HoCu3Fe4O12 (holmium copper iron oxide) (Im-3, no. 204) by r2SCAN+U (remark: 4f levels left out) → E above hull 51 meV per atom, ρ_calc 6.42 g/cm^3, total moment (4f moments not included) 0.00 μB per formula unit